When As in an interstitial position (As_{i}) in BiSbTe3 in P2/m, monoclinic (chemically ordered alloy) is calculated with r2SCAN+rVV10, the shortest As–Te bond length, q = +3 is 2.77 Å and the shortest As–Te bond length, q = -1 is 2.58 Å.